Compound & Case & Functional & Remark & Result \\
\hline
Al$_{2}$O$_{3}$ (amorphous, 7.2 surface OH per nm²) & Nb atom (bonded to 5 Cl, and to O of the surface) of intact adsorbed NbCl5, coverage 0.90 × 10¹⁴ cm⁻² & HSE06 ΔSCF on r2SCAN+rVV10 geometries & its lab check passed, but had no case like this; one small patch, and a learned potential made the glass; the surface is metastable, as it has a lower form; its calibration, in a metal, may not carry over; less sure, as electrons probably drifted into a level that the hole pulls down; less sure for a transition metal in a compound & core-level Nb 3d5/2 binding energy (from the vacuum level of the adsorbate-free surface, calibrated to one measured line) 213.19 eV \\
Si(100)-(2×1), with one H on each dimer atom & Nb atom (bonded to H and 5 Cl) of intact adsorbed NbCl5, coverage 0.85 per nm² & r2SCAN ΔSCF on r2SCAN+rVV10 geometries & its lab check passed, but had no case like this; its calibration, in a metal, may not carry over; less sure, as electrons probably drifted into a level that the hole pulls down; less sure for a transition metal in a compound & core-level Nb 3d5/2 binding energy (from the vacuum level of the adsorbate-free surface, calibrated to one measured line) 212.37 eV \\
clean RuAl(110) slab & Nb atom (in Cl3Nb; bonded to 3 Cl, and to 2 Ru and 2 Al of the surface) of reacted NbCl5 (split into Cl3Nb (on Al and Ru) and 2 × Cl (on Al and Ru)), coverage 1.00 × 10¹⁴ cm⁻² & PBEsol ΔSCF on r2SCAN+rVV10 geometries & its lab check passed, but had no case like this; its calibration, in a metal, may not carry over; other products may be lower; less sure for a transition metal in a compound & core-level Nb 3d5/2 binding energy (from the Fermi level, calibrated to one measured line) 204.30 eV \\